Simulation summary

HISS predicts that a (001)-oriented slab of MgTaGe (approximately 14 Å thick, indexed in the ordered unit cell, with Cd on the outermost Mg sites) has an electron work function of 4.54 eV. r2SCAN+rVV10 gives ZnFePO$_5$ (space group P$\bar{1}$, triclinic) a theoretical width of the largest electronic gap close to E$_F$ of 1.203 eV and a theoretical energy separation between the highest filled and lowest empty states of 1.203 eV. DFT (r2SCAN) gives a (001)-oriented slab of Sc$_6$Ag$_5$Sn (around 7 Å thick, {110} surface in the parent cubic setting) a density of electronic states g(E) within roughly 0.2 eV on either side of the Fermi level of 0.956 states/eV per atom. MS1 gives an Ag$_2$In(0 1 0) slab (space group Pnma, orthorhombic) (t$_{film}$ = 6.3 Å) (remark: doubtful) a density of electronic states g(E) within roughly 0.2 eV on either side of the Fermi level of 0.354 states/eV per atom. vdW-DF-cx gives Sc$_3$Ru$_2$Ni (space group P4/mmm, tetragonal) a density of electronic states g(E) within roughly 0.4 eV on either side of the Fermi level of 0.572 states/eV per atom. vdW-DF2 predicts that Pb replacing Si (9-fold site) in ScRh$_3$Si$_7$ (space group R$\bar{3}$c, rhombohedral) (on 1 of 28 sublattice sites) (remark: doubtful: it includes the strain energy of another functional's geometry) has a substitution energy E$_{sub}$ of 2.31 eV. EAM (force field) gives Ag3Al4 (space group R-3m) (remark: doubtful: it relaxed to a cell whose proportions differ from the given one's by over 8%; without LO-TO splitting) a highest-frequency Γ mode without LO–TO splitting of 281 1/cm. OFR2 gives a neutral missing Sc atom (site 1 of 2) in Sc$_2$HfTaC$_4$ (space group P2/m, monoclinic) (32-atom simulation cell) a density of electronic states g(E) within roughly 0.4 eV on either side of the Fermi level of 0.402 states/eV per atom.